Compound; Case; Functional; Shortest Pd–O separation, defect charge +2 [angstrom]; off-centre displacement of the Pd atom at charge +2 [angstrom]; Shortest Pd–O separation, defect charge +1 [angstrom]; off-centre displacement of the Pd atom at charge +1 [angstrom]; Shortest Pd–O separation, defect charge 0 [angstrom]; off-centre displacement of the Pd atom at charge 0 [angstrom]
trigonal LiNbO3; niobium-site palladium (Pd_Nb); r2SCAN; 1.94; 0.19; 1.92; 0.16; 1.89; 0.15